With r2SCAN+rVV10, we obtain for the etch step (*O)2SiF2 + CH3F(g) → (*O)SiF3 + *OCH3 (CH3F breaking the Si-O back bond; once the site has reacted with 1 HF) on a-SiO2 with 4.1 surface OH sites per nm² (Si center, neighbors before reaction F (1.57 Å), F (1.58 Å), O (1.60 Å) and O (1.61 Å), scission of the 1.61 Å bond, 1.45 nm² cell) (remark: one patch of a glass that a learned potential made; one site of one small amorphous model; the surface is metastable, as it has a lower form) a Si-F distance at the transition state (a bond that the reaction forms) of 1.72 Å, a O-C distance at the transition state (a bond that the reaction forms) of 2.20 Å, a scissile F–C bond length in the transition structure of 2.11 Å, a scissile Si–O bond length in the transition structure of 1.71 Å and a TS imaginary frequency (lower bound) of 450 1/cm.
With r2SCAN+rVV10, we obtain for the etch step (*Si)(*SiH)SiF2 + HF(g) + H2O(g) → (*Si)SiF3 + *SiH2 + H2O(g) (HF breaking the Si-Si chain bond, with H2O as the proton's relay; once the site has reacted with 1 HF) on Si(110), with one H on each top Si atom (1.25 nm² cell) a Si-F distance at the transition state (a bond that the reaction forms) of 1.66 Å, a O-H distance at the transition state (a bond that the reaction forms) of 0.98 Å, a Si-H distance at the transition state (a bond that the reaction forms) of 1.79 Å, a scissile F–H bond length in the transition structure of 1.70 Å, a scissile O–H bond length in the transition structure of 1.24 Å and a TS bond distance of the Si–Si bond cleaved in the reaction of 2.89 Å.